Calculated properties

crystal	case	functional	remark	result
fluorinated monoclinic HfO<sub>2</sub>(-111) surface (18.3 F/nm²)	As atom (bonded to 3 H, and to Hf of the surface) of intact adsorbed AsH3, adsorption density 0.76 nm⁻²	r2SCAN ΔSCF on r2SCAN+rVV10 geometries	its lab check passed, but had no case like this; the surface is metastable, as it has a lower form; its calibration, in a metal, may not carry over; a bond of the surface opens	As 3d5/2 binding energy (referenced to the vacuum level of the adsorbate-free surface, calibrated to one measured line) 49.18 eV
(101) surface of α-cristobalite SiO<sub>2</sub> with 4.9 Q³ silanols per nm²	reaction O-SiH2(NHtBu)* + OH → O-SiH(NHtBu)* + H2O (hydrogen abstraction by a radical; following O-H* + SiH2(NHtBu)2 → O-SiH2(NHtBu)* + tBuNH2; the grafted Si is bonded to one O of the surface), lateral cell size 1.63 nm²	HSE06-D3(BJ)//r2SCAN+rVV10 with a CCSD(T) cluster correction	not checked against measurements	net energy change from isolated reactants to isolated products -1.14 eV; relative energy of the adsorbed product state before desorption (separated reactants = 0) -1.25 eV; ΔE for desorption of the volatile product 0.11 eV